First-principles data

We ran PBE0-D3(BJ)//ωB97X-D3(BJ) on the association complex formed by Pt(CH2CHCH2)2 and Si2H6 in the gas phase before they exchange ligands to yield PtH(CH2CHCH2) and CH2CHCH2SiH2SiH3 (singlet spin state) (remark: not checked against measurements) and found that its enthalpy at 298 K relative to the separated reactants is -41.1 kJ/mol.

When a C atom (bonded to 3 H and Al; one of 2 alike) of intact adsorbed AlHMe2 on Si(100)-(2×1), with one Cl on each dimer atom (coverage 0.85 per nm²) is calculated with r²SCAN+rVV10 (remark: at best metastable, as a reacted form is lower), the shortest bond length C-H is 1.09 Å, the longest bond length C-H is 1.10 Å, the bond length C-Al is 1.95 Å and the height above the adsorbate-free surface's top heavy atom is 2.1 Å.